Calculated properties

B3LYP-D4/C-PCM gives the second transition state in the aqueous cleavage of the Si-O bond of Si(OH)2-O in the ring Si(OH)2O(Si(OH)2O)2 (a cluster model of strained SiO2) by HF2⁻ (3 further explicit waters, etchant at 1 mol/L, associative path; at this point: Si-O breaks and H transfer) an internuclear distance of the scissile Si–O bond to the leaving group of 1.981 Å and a magnitude of the imaginary frequency ν‡ of 180 cm⁻¹.
B3LYP-D4/C-PCM predicts that the second intermediate in the aqueous cleavage of the Si-O bond of Si(OSi(OH)3)(OH)2-OSi(OH)3 (a cluster model of SiO2) by HF with H3O⁺ (3 further explicit waters, etchant at 1 mol/L, its parts already together, associative path; at this point: adduct) has an internuclear distance of the scissile Si–O bond to the leaving group of 1.666 Å, an internuclear separation R(Si–F) of the new bond of 1.796 Å and an angle between the newly formed bond and the leaving-group bond of 88 °.
ωB97X-D3(BJ) predicts that the gas-phase reaction Si(CH3)3(OCH3) + Si(OCH3)(OSiH3)3 → Si(CH3)3(OSi(OSiH3)3) + CH3OCH3 (second reactant: a molecular model of a methoxy group; surface modeled: silica) has a r(Si–O) for the bond formed in the first product of 1.66 Å, a Mayer bond order of the first product's new silicon–oxygen bond of 1.03, a Hirshfeld atomic charge of the silicon at the reaction centre in the first product of 0.46 e, a d(C–O) of the new bond in the second product of 1.41 Å, a MBO of the newly formed C–O bond in product 2 of 0.94 and a Hirshfeld partial charge on C at the reaction center of the second product of -0.04 e.
B3LYP-D4/C-PCM predicts that the first intermediate in the aqueous cleavage of the Si-O bond of Si(OSiH3)2(OH)-OSiH3 (a cluster model of SiO2) by HF with acetic acid (3 further explicit waters, etchant at 1 mol/L, its parts already together, associative path; at this point: adduct) has an internuclear distance of the scissile Si–O bond to the leaving group of 1.788 Å, an internuclear separation R(Si–F) of the new bond of 1.751 Å and an angle between the newly formed bond and the leaving-group bond of 178 °.